Task: estimate the DFT (r2SCAN) result for HoGaO3 in Pnma.
Answer: phonon contribution to the Helmholtz free energy (T = 50 K) 63 meV atom⁻¹, phonon contribution to the Helmholtz free energy (T = 100 K) 62 meV atom⁻¹, phonon contribution to the Helmholtz free energy (T = 200 K) 53 meV atom⁻¹, phonon contribution to the Helmholtz free energy (T = 298 K) 36 meV atom⁻¹, phonon contribution to the Helmholtz free energy (T = 600 K) -52 meV atom⁻¹ and phonon contribution to the Helmholtz free energy (T = 1000 K) -224 meV atom⁻¹

Task: estimate the DFT (r2SCAN) result for AgAlP2S6 in Fdd2.
Answer: phonon contribution to the Helmholtz free energy (T = 50 K) 48 meV atom⁻¹, phonon contribution to the Helmholtz free energy (T = 100 K) 44 meV atom⁻¹, phonon contribution to the Helmholtz free energy (T = 200 K) 28 meV atom⁻¹, phonon contribution to the Helmholtz free energy (T = 298 K) 3 meV atom⁻¹, phonon contribution to the Helmholtz free energy (T = 600 K) -113 meV atom⁻¹ and phonon contribution to the Helmholtz free energy (T = 1000 K) -324 meV atom⁻¹

Task: estimate the r²SCAN+rVV10 result for beta-GaS in P63/mmc.
Answer: phonon contribution to the Helmholtz free energy (T = 50 K) 41 meV atom⁻¹, phonon contribution to the Helmholtz free energy (T = 100 K) 38 meV atom⁻¹, phonon contribution to the Helmholtz free energy (T = 200 K) 23 meV atom⁻¹, phonon contribution to the Helmholtz free energy (T = 298 K) -2 meV atom⁻¹, phonon contribution to the Helmholtz free energy (T = 600 K) -118 meV atom⁻¹ and phonon contribution to the Helmholtz free energy (T = 1000 K) -332 meV atom⁻¹

Q: What does DFT (r2SCAN) give for Ca6SnO8 in Fm-3m?
A: The phonon contribution to the Helmholtz free energy (T = 50 K) is 58 meV atom⁻¹, the phonon contribution to the Helmholtz free energy (T = 100 K) is 57 meV atom⁻¹, the phonon contribution to the Helmholtz free energy (T = 200 K) is 49 meV atom⁻¹, the phonon contribution to the Helmholtz free energy (T = 298 K) is 32 meV atom⁻¹, the phonon contribution to the Helmholtz free energy (T = 600 K) is -56 meV atom⁻¹ and the phonon contribution to the Helmholtz free energy (T = 1000 K) is -229 meV atom⁻¹.

Q: What does DFT (r2SCAN) give for Al2Ga4O9 in P-3c1?
A: The phonon contribution to the Helmholtz free energy (T = 50 K) is 79 meV atom⁻¹, the phonon contribution to the Helmholtz free energy (T = 100 K) is 78 meV atom⁻¹, the phonon contribution to the Helmholtz free energy (T = 200 K) is 73 meV atom⁻¹, the phonon contribution to the Helmholtz free energy (T = 298 K) is 61 meV atom⁻¹, the phonon contribution to the Helmholtz free energy (T = 600 K) is -7 meV atom⁻¹ and the phonon contribution to the Helmholtz free energy (T = 1000 K) is -153 meV atom⁻¹.

Q: What does DFT (r2SCAN) give for Al3RhY10 in P63/mmc?
A: The phonon contribution to the Helmholtz free energy (T = 50 K) is 23 meV atom⁻¹, the phonon contribution to the Helmholtz free energy (T = 100 K) is 18 meV atom⁻¹, the phonon contribution to the Helmholtz free energy (T = 200 K) is -6 meV atom⁻¹, the phonon contribution to the Helmholtz free energy (T = 298 K) is -41 meV atom⁻¹, the phonon contribution to the Helmholtz free energy (T = 600 K) is -194 meV atom⁻¹ and the phonon contribution to the Helmholtz free energy (T = 1000 K) is -456 meV atom⁻¹.

Task: estimate the DFT (r2SCAN) result for C3N2Zr6 in C2/m.
Answer: phonon contribution to the Helmholtz free energy (T = 50 K) 64 meV atom⁻¹, phonon contribution to the Helmholtz free energy (T = 100 K) 63 meV atom⁻¹, phonon contribution to the Helmholtz free energy (T = 200 K) 55 meV atom⁻¹, phonon contribution to the Helmholtz free energy (T = 298 K) 40 meV atom⁻¹, phonon contribution to the Helmholtz free energy (T = 600 K) -44 meV atom⁻¹ and phonon contribution to the Helmholtz free energy (T = 1000 K) -211 meV atom⁻¹

Q: What does DFT (r2SCAN) give for LaMn2NSi in Cmcm?
A: The phonon contribution to the Helmholtz free energy (T = 50 K) is 45 meV atom⁻¹, the phonon contribution to the Helmholtz free energy (T = 100 K) is 43 meV atom⁻¹, the phonon contribution to the Helmholtz free energy (T = 200 K) is 30 meV atom⁻¹, the phonon contribution to the Helmholtz free energy (T = 298 K) is 8 meV atom⁻¹, the phonon contribution to the Helmholtz free energy (T = 600 K) is -101 meV atom⁻¹ and the phonon contribution to the Helmholtz free energy (T = 1000 K) is -304 meV atom⁻¹.

Task: estimate the DFT (r2SCAN) result for Ca2LiN3Si in P21/c.
Answer: phonon contribution to the Helmholtz free energy (T = 50 K) 75 meV atom⁻¹, phonon contribution to the Helmholtz free energy (T = 100 K) 74 meV atom⁻¹, phonon contribution to the Helmholtz free energy (T = 200 K) 67 meV atom⁻¹, phonon contribution to the Helmholtz free energy (T = 298 K) 53 meV atom⁻¹, phonon contribution to the Helmholtz free energy (T = 600 K) -24 meV atom⁻¹ and phonon contribution to the Helmholtz free energy (T = 1000 K) -181 meV atom⁻¹

Task: estimate the r²SCAN+rVV10 result for Cl3CuK2 in Pnma.
Answer: phonon contribution to the Helmholtz free energy (T = 50 K) 24 meV atom⁻¹, phonon contribution to the Helmholtz free energy (T = 100 K) 18 meV atom⁻¹, phonon contribution to the Helmholtz free energy (T = 200 K) -6 meV atom⁻¹, phonon contribution to the Helmholtz free energy (T = 298 K) -41 meV atom⁻¹, phonon contribution to the Helmholtz free energy (T = 600 K) -193 meV atom⁻¹ and phonon contribution to the Helmholtz free energy (T = 1000 K) -454 meV atom⁻¹

Task: estimate the r²SCAN+rVV10 result for KLiSe3Ti in C2/c.
Answer: phonon contribution to the Helmholtz free energy (T = 50 K) 29 meV atom⁻¹, phonon contribution to the Helmholtz free energy (T = 100 K) 24 meV atom⁻¹, phonon contribution to the Helmholtz free energy (T = 200 K) 1 meV atom⁻¹, phonon contribution to the Helmholtz free energy (T = 298 K) -32 meV atom⁻¹, phonon contribution to the Helmholtz free energy (T = 600 K) -177 meV atom⁻¹ and phonon contribution to the Helmholtz free energy (T = 1000 K) -428 meV atom⁻¹

Q: What does r²SCAN+U give for B4NiO7 in Cmcm?
A: The phonon contribution to the Helmholtz free energy (T = 50 K) is 123 meV atom⁻¹, the phonon contribution to the Helmholtz free energy (T = 100 K) is 123 meV atom⁻¹, the phonon contribution to the Helmholtz free energy (T = 200 K) is 120 meV atom⁻¹, the phonon contribution to the Helmholtz free energy (T = 298 K) is 114 meV atom⁻¹, the phonon contribution to the Helmholtz free energy (T = 600 K) is 69 meV atom⁻¹ and the phonon contribution to the Helmholtz free energy (T = 1000 K) is -37 meV atom⁻¹.